r²SCAN+rVV10 predicts that a neutral sulfur vacancy (V_{S}) (next to 2 Mo and 1 W) in ordered W0.5Mo0.5S0.5Te1.5 in Pm, no. 6 (24 atoms per supercell, pure elements as reference) has a defect formation enthalpy ΔH_f of 3.97 eV.

r²SCAN+D3(BJ) predicts that neutral tellurium on the platinum site (Te_{Pt}) in TaPtTe5 in Cmcm, no. 63 (42 atoms per supercell, pure elements as reference) (remark: doubtful) has a defect formation enthalpy ΔH_f of 2.36 eV.

PET-MAD-S 1.6 (machine-learned potential) gives neutral magnesium on the zinc site (Mg_{Zn}) in MgLaZn2In in I-4m2, no. 119 (25 atoms per supercell, pure elements as reference) a defect formation enthalpy ΔH_f of 0.72 eV.

MACE-MPA-0 (machine-learned potential) gives a neutral Ga vacancy (site 3 of 5) in InGa5Sb6 in P3m1 (48-atom cell, from the pure elements) a defect formation enthalpy ΔH_f of 1.42 eV.

r²SCAN gives a neutral indium vacancy (V_{In}) (4-fold site) in ordered Sn0.5Ge0.5In2Se4 in R3m, no. 160 (28 atoms per supercell, pure elements as reference) a defect formation enthalpy ΔH_f of 0.28 eV.

MS-B86bl gives a neutral selenium vacancy (V_{Se}) (site 1 of 2) in ordered ZnS0.75Se0.25 in Cm, no. 8 (32 atoms per supercell, pure elements as reference) (remark: doubtful: it includes the strain energy of another functional's geometry) a defect formation enthalpy ΔH_f of 3.24 eV.

r²SCAN predicts that neutral platinum on the germanium site (Pt_{Ge}) (4-fold site) in Ca2Cu4PtGe3 in P-4m2, no. 115 (30 atoms per supercell, pure elements as reference) has a defect formation enthalpy ΔH_f of -0.38 eV.

AM05 predicts that neutral titanium on the gallium site (Ti_{Ga}) in Ti2Ni2Ga in P4/mbm, no. 127 (30 atoms per supercell, pure elements as reference) (remark: doubtful: it includes the strain energy of another functional's geometry) has a defect formation enthalpy ΔH_f of 1.24 eV.

MACE-MPA-0+D3(BJ) (machine-learned potential) predicts that a neutral Sb-on-Bi antisite (site 3 of 3) in ScBi3Sb2Te9 in P3m1 (45-atom cell, from the pure elements) has a defect formation enthalpy ΔH_f of 0.36 eV.

GGA-PBEsol gives a neutral Si vacancy (site 3 of 3) in La2Pd3InSi4 in P-4m2 (30-atom cell, from the pure elements) a defect formation enthalpy ΔH_f of 1.50 eV.

LDA gives neutral aluminum on the magnesium site (Al_{Mg}) in MgInAl in I4mm, no. 107 (27 atoms per supercell, pure elements as reference) (remark: doubtful: it includes the strain energy of another functional's geometry) a defect formation enthalpy ΔH_f of 0.42 eV.

GGA-PBEsol gives a neutral ruthenium vacancy (V_{Ru}) in Nb2RuIr9 in P4/mmm, no. 123 (48 atoms per supercell, pure elements as reference) (remark: doubtful) a defect formation enthalpy ΔH_f of 1.36 eV.

optB88-vdW gives a neutral B interstitial in ZrN in I4/mmm (under +1.6% of biaxial strain in the (001) plane, 32-atom cell, Zr-rich) (remark: doubtful: it includes the strain energy of another functional's geometry) a defect formation enthalpy ΔH_f of 3.99 eV.

PET-OMat-S (machine-learned potential) predicts that a neutral aluminum vacancy (V_{Al}) in Ga2AlNAs2 in Cm, no. 8 (36 atoms per supercell, pure elements as reference) has a defect formation enthalpy ΔH_f of 3.82 eV.

r²SCAN+SOC gives a neutral silver vacancy (V_{Ag}) (site 3 of 3) in Sr2Ag4ZnSn3 in P-4m2, no. 115 (30 atoms per supercell, pure elements as reference) a defect formation enthalpy ΔH_f of 0.39 eV.

r²SCAN predicts that a neutral O interstitial in SrHfP2O8 in C2/m (36-atom cell, from the pure elements) has a defect formation enthalpy ΔH_f of 1.83 eV.